Calculated properties

RbAu3Se2 (P-3m1) by r²SCAN => K_0 15 GPa